Calculated properties

We ran PBEsol on the (11-20) surface plane of AlIn2Sb3 in P3m1, #156 (9.1 Å film) and found that its CBM depth below vacuum is 3.97 eV. When a substitutional phosphorus impurity at the sulfur site in a sheet of MoS2 (1 in 24) is calculated with PBEsol (remark: doubtful), the CBM depth below vacuum is 5.82 eV. When a nanosheet of Sb2SeTe2 is calculated with PBE+D3(BJ) (remark: doubtful), the CBM depth below vacuum is 4.13 eV. We ran LAK on the (010) surface of LiBO2 in P21/c (8.7 Å film) and found that its CBM depth below vacuum is 0.90 eV.